bixbyite In2O3 in Ia-3, N on O's site next to Sn on In's site, in its lowest form at each charge | DFT (r2SCAN) (remark: the pair may not be bound; not checked against measurements) | algebraically smallest eigenvalue of P_ij, the elastic dipole tensor, in the +2 charge state with E_F at the valence-band edge (positive if the crystal expands) -4.3 eV | intermediate principal value of the elastic dipole tensor (positive = expansive) for charge state +2, Fermi level at the VBM 2.1 eV | maximum eigenvalue of the elastic dipole tensor P_ij for q = +2 and E_F = E_VBM (positive = expansive) 8.6 eV
sinoite (disilicon dinitride oxide), vanadium incorporated on the silicon sublattice, charge -2, spin 3/2, about C1 symmetry, nucleus: Si with 1 O at 1.63 Å and 3 N at 1.63 to 1.75 Å, 3.06 Å from the atom with the most spin | hybrid DFT (HSE06) | site spin magnetisation (Voronoi-cell integration) 0.015 electrons | l = 0 projected spin population in the atom's PAW sphere 0.003 electrons | p contribution to the site's PAW-sphere spin magnetisation 0.005 electrons | d-orbital spin population in the atom's PAW sphere 0.003 electrons
amorphous In-Ga-Zn oxide (In:Ga:Zn = 1:4:1), O atom (bonded to 2 In and 2 Ga; 3.33 Å from the defect) at an O vacancy holding two H (charge +2; as one H on metal and a hydroxyl; the missing O was bonded to 1 In, 1 Ga and 2 Zn; nearest metals Zn at 1.9 Å, Zn at 2.0 Å, Ga at 2.2 Å, In at 2.4 Å and Ga at 3.5 Å) | DFT (r2SCAN) (remark: not checked against measurements; a learned potential made the glass; the structure isn't a minimum in HSE06; without the cell's charged background, about 0.2 eV higher per unit of positive charge; with the core hole its sign may differ) | O 1s binding energy shift in the initial-state approximation, relative to the O mean in the pristine film 0.58 eV | initial-state chemical shift of the O 1s XPS binding energy from the same atom's defect-free value 0.18 eV
NiSi(010) (clean surface, Pnma indexing, b = shortest axis), O atom (bonded to C; O-C 1.14 Å) of intact adsorbed Ni(CO)4, coverage = 0.89/nm2 | r2SCAN ΔSCF on r2SCAN+rVV10 geometries (remark: not checked against measurements; the thin slab distorts; the surface is metastable, as it has a lower form; partly dissociated, with a bond stretched by over 18%; at best metastable, as a reacted form is lower) | O 1s BE shift, initial-state part (adsorbate-free surface WF added, reference: O bonded to C in gas-phase Ni(CO)4) 0.27 eV
bare Ta(110), ordered monolayer of the thiol C6HF5S (R-SH → RS* + ½ H2, R = pentafluorophenyl), 3.26 molecules per nm², 2 per cell | r2SCAN+rVV10 on rev-vdW-DF2 geometries (remark: not checked against measurements) | work function of the unfunctionalized surface 5.02 eV
monoclinic YAl3N4 in Cm, Pt_Y, alloy with an ordered atomic arrangement | DD-RSH-CAM | 0–0 transition energy for hole capture starting from charge state -1 2.49 eV | relaxation energy E_rel (hole capture, initial charge -1) 0.61 eV | average phonon energy ⟨ħω⟩ for hole trapping at a defect of charge -1 63 meV | Huang–Rhys factor S (lower bound, hole capture, q = -1) 9.6 | classical barrier height E_b for nonradiative h⁺ capture at q = -1 1.44 eV | luminescence band maximum for radiative capture of a hole by the defect with charge -1 1.88 eV
HF-induced splitting of ZrF3-OZr(OH)3 (ZrO2 model cluster) at its Zr–O bond under aqueous conditions, microsolvated by 3 extra waters, 1 mol/L etchant, metal binds the entering ligand first | LC-ωPBE-D3(BJ)/SMD//B3LYP-D4 (remark: this method missed its lab check; includes the metal's uptake of water; the metal may hold too few waters; forms with a further bridge, which can be much lower, were left out) | ΔG(separated reactants → product complex) at 25 °C -105.6 kJ/mol
HCOOH* → COOH* + H* on Rh(100) | RPBE//rev-vdW-DF2 | intrinsic activation energy of the surface step, from the adsorbed reactant 0.56 eV | transition-state level on the energy profile, with the gas-phase reactant as zero 0.39 eV